Simulation summary

We ran r2SCAN+rVV10 with HSE06 band edges on a cubic LiCl(100)/tetragonal CuAlS2(110) stack and found that its valence band offset (LiCl relative to CuAlS2) is -3.00 eV and its conduction band offset (LiCl relative to CuAlS2) is 1.76 eV. When a trigonal CaMg2N2(0001)/tetragonal Ca4As2O(001) stack is calculated with r2SCAN+rVV10 with HSE06 band edges, the valence band offset (CaMg2N2 relative to Ca4As2O) is -0.675 eV and the conduction band offset (CaMg2N2 relative to Ca4As2O) is 0.772 eV.